| crystal | space group | case | method | mean distance from Ge to its 10 nearest neighbours [Å] |
|---|---|---|---|---|
| orthorhombic WSiGe | Pmmn | superlattice period 2 + 2 | PBE | 2.713 |